Calculations on tetragonal Ba2TiVO6 [I4/mmm, No. 139] with r²SCAN+U yield an avg. Bader charge (Ba) of 1.58 e, an avg. Bader charge (Ti) of 2.34 e, an avg. Bader charge (V) of 2.20 e and an avg. Bader charge (O) of -1.28 e.